PBEsol gives the (0 0 1) surface plane of bcc Fe (8.5 Å film) a magnetic moment per atom of 2.65 Bohr magnetons per atom.